First-principles data

| crystal | space group | case | functional | result |
|---|---|---|---|---|
| trigonal LaIrSbO6 | P-31m | - | MACE-MPA-0 (machine-learned potential) | bulk modulus 118 GPa |
| orthorhombic MnFeGe | Pmmn | +1.6% biaxial strain in the (001) plane | DFT-LDA | near-Fermi-level density of states (DOS, window half-width ≈ 0.2 eV) 0.719 states/eV per atom; spin polarisation near the Fermi level -22.41 %; highest spin moment of any atom 2.513 μ_B; E_MAE (easy axis > 0) -0.065 meV per atom; MAE density (easy axis if positive) -0.851 MJ/m³; orbital moment of the most magnetic element 0.035 μ_B |